At the r2SCAN+U level, trigonal NiO₆SnTe in P3̄1c (evaluated at temperature T = 600 K) shows a lattice thermal conductivity (a) of 11 W/(m K), a lattice thermal conductivity (b) of 11 W/(m K) and a lattice thermal conductivity (c) of 11 W/(m K).

According to HSE06, trigonal O₆SrTeTi in P3̄1c has an electronic permittivity of 3.53, a refractive index of 1.88, a birefringence of 0.270, a reflectance below the gap of 0.093 and an electronic polarisability of 13.7 Å³ per formula unit.

According to r2SCAN, pyrite-type RuS2 in Pa-3 (at 600 K) has a lattice thermal conductivity of 14 W/(m K), an isotopically pure lattice thermal conductivity of 14 W/(m K), a lattice thermal conductivity in 100 nm grains of 9.7 W/(m K), a lattice thermal diffusivity of 5.2 mm²/s, an isochoric heat capacity of 2.65 MJ/(m³ K) and a heat capacity weighted anharmonic linewidth percent of frequency of 0.80.

At the r2SCAN level, cubic Pt-In compound Pt₃In₇ in Im3̄m shows an electron phonon coupling lambda of 0.25, a three lowest branches share of lambda of 9 %, a superconducting temperature of 0.00 K, a superconducting temperature anisotropic of 0.00 K, a Sommerfeld coefficient with phonon enhancement of 6.3 mJ/(K² mol of formula units) and a states of both spins at Fermi level of 0.21 per eV per atom.

At the r2SCAN level, rhombohedral indium tungsten oxide (In₆WO₁₂) in R3̄ shows a strongest infrared line of 300 cm-1, a strongest infrared line's intensity of 4322 km/mol, a total infrared intensity of 18848 km/mol and a highest polar longitudinal frequency of 698 cm-1.

According to r2SCAN+U, MnO₃Ti-I has a highest phonon frequency of 735 cm-1, a highest longitudinal phonon frequency at gamma of 729 cm-1, a mean phonon frequency of 359 cm-1, a Debye temperature of the mean phonon frequency of 688 K, a widest phonon gap of 0 cm-1 and a zero point energy of 66.7 meV/atom.

At the HSE06 level, monoclinic O₃Tb₂ shows an electronic permittivity of 3.92, a refractive index of 1.98, a birefringence of 0.038, a reflectance below the gap of 0.108 and an electronic polarisability of 8.22 Å³ per formula unit. Experimentally, O3Tb2 (Ia-3) has a refractive index of 1.94 (ceramic). Experimentally, O3Tb2 (cubic C-type, Ia-3) has an electronic permittivity of 4.5.

According to r2SCAN, monoclinic strontium copper zinc oxide (Sr₉Cu₂Zn₄O₁₄) in C2/m has a vibrational free energy (50 K) of 48 meV/atom, a vibrational free energy (100 K) of 45 meV/atom, a vibrational free energy (200 K) of 32 meV/atom, a vibrational free energy (298 K) of 9 meV/atom, a vibrational free energy (600 K) of -100 meV/atom and a vibrational free energy (1000 K) of -301 meV/atom.

At the r2SCAN+rVV10 level, orthorhombic AsMgPSn in I2₁2₁2₁ (evaluated at temperature T = 600 K) shows a frequency below which heat is carried in 100 nm grains (50%) of 50 cm-1 and a frequency below which heat is carried in 100 nm grains (90%) of 137 cm-1.

According to r2SCAN, monoclinic magnesium cadmium oxide (Mg₂CdO₃) in Cc has a strongest Raman line of 441 cm-1, a strongest Raman line percent of area of 14, a strongest Raman line efficiency of 20 ×10⁻⁹ per cm per sr, a total Raman efficiency of 140 ×10⁻⁹ per cm per sr and a mean electronic permittivity of 3.50.

At the r2SCAN+rVV10 level, tetragonal Hg₄S₂SeTe in I4̄2m (remark: has imaginary modes; without LO-TO splitting) shows a highest zone-center phonon of 255 cm-1.

At the r2SCAN with spin–orbit coupling level, electrons in FeSn2(CN)6 in P-3 shows a Seebeck coefficient at 300 K (doping 1e+18 per cm³) of -697 μV/K, a Seebeck coefficient at 300 K (doping 1e+19 per cm³) of -499 μV/K, a Seebeck coefficient at 300 K (doping 1e+20 per cm³) of -303 μV/K and a Seebeck coefficient at 300 K (doping 1e+21 per cm³) of -121 μV/K.